OH-terminated α-cristobalite SiO$_{2}$(101) with 4.9 OH nm⁻² as single silanols, reaction O-SiH(OH)2* + H2O → O-Si(OH)3* + H2 (co-reactant's ligand exchange; following O-H* + SiH(NMe2)3 → O-SiH(NMe2)2* + HNMe2 and then O-SiH(NMe2)2* + H2O → O-SiH(NMe2)(OH)* + HNMe2 and then O-SiH(NMe2)(OH)* + H2O → O-SiH(OH)2* + HNMe2; the grafted Si is bonded to one O of the surface), simulation box cross-sectional area: 1.63 nm2
functional: r2SCAN+rVV10
d(Si–O) of the new bond in the product: 1.63 Å
d(H–O) of the new bond in the product: 0.98 Å